Computed values

[revPBE+D3(BJ)] InGa3Te2Se2 in P3m1, trigonal (remark: doubtful: it includes the strain energy of another functional's geometry): heat of formation = -0.36 eV/atom
[PBE] VRh2As12 in C2/c: heat of formation = -0.21 eV/atom
[PBE+D3] AlPS2Te2 in C2: heat of formation = -0.30 eV/atom
[r2SCAN] Ba4Y2ScGaSe10 in Cm: heat of formation = -2.07 eV/atom